{"formula": "La₂PdGa", "sg": "P4/mmm, tetragonal", "case": "(110)-oriented surface, 7.7 Å film", "xc": "r²SCAN", "average nearest-neighbor distance [Å]": 3.112, "height difference between the highest and lowest nuclei in the film [Å]": 5.195, "shortest interatomic contact [Å]": 2.907}
{"formula": "IrCoNi₂Al₄", "sg": "I4mm, tetragonal", "case": "(100)-oriented surface, 8.0 Å film", "xc": "r²SCAN", "average nearest-neighbor distance [Å]": 2.443, "height difference between the highest and lowest nuclei in the film [Å]": 6.296, "shortest interatomic contact [Å]": 2.370}